HSE06 gives Al4P3As in R3m (-1% biaxial strain in the (0001) plane) a calculated band gap of 1.92 eV.

HSE06 predicts that ZrIrNiSi2 in I-4m2 has a density of states within about 0.2 eV of the Fermi level of 0.411 states/eV per atom, a shear modulus (Hill average) of 105.0 GPa, a Young's modulus (Hill average) of 270.1 GPa, an elastic constant C11 of 326.6 GPa, an elastic constant C12 of 151.0 GPa and an elastic constant C13 of 143.2 GPa.

r2SCAN+D3(BJ) gives ordered PdSe1.75S0.25 in P3m1 a density of states within about 0.4 eV of the Fermi level of 0.365 states/eV per atom, a highest zone-centre vibration of the computed cell of 285.2 cm⁻¹ and an energy of mixing from PdSe2 and PdS2 in the P-3m1 structure of 2.056 meV/atom.

WC predicts that SnPb3Ge4Si4 in P1 has a calculated band gap of 0.00 eV.

LAK gives Sn2GeSi9 in P3m1 a density of states within about 0.4 eV of the Fermi level of 0.081 states/eV per atom.

r²SCAN predicts that ScInGaN3 in P3m1 (12 GPa) has a lattice constant a of 3.124 Å, a lattice constant c of 7.546 Å, a density of 7.069 g/cm³, a mean distance to the nearest neighbour of 2.177 Å, a shortest distance from Ga to its first shell of neighbours of 2.136 Å and a longest distance from Ga to its first shell of neighbours of 2.141 Å.

PET-OMat-S (machine-learned potential) gives Rh3ZnGa2 in P4/mmm a volume of 13.9 Å³ per atom.

HSE06 predicts that LiK2BiCl6 in R3 has a lowest optical phonon at the zone centre (negative if imaginary) of 33.28 cm⁻¹.

r²SCAN predicts that Sr5CaAg4Li2 in C2/m has a density of 4.152 g/cm³, a mean distance to the nearest neighbour of 3.315 Å, a lattice constant a of 11.16 Å, a lattice constant b of 7.897 Å, a lattice constant c of 8.812 Å and a β of the conventional cell of 108.0 °.

HSE06 predicts that WAl2Cu in P4/mmm has a calculated band gap of 0.00 eV.

GGA-PBEsol predicts that KNa2Au3P2 in R-3m (remark: without LO-TO splitting) has a highest zone-center phonon of 357 cm⁻¹.

r²SCAN predicts that Mg2Cd3Te5 in I-4m2 has a volume of 34.7 Å³ per atom.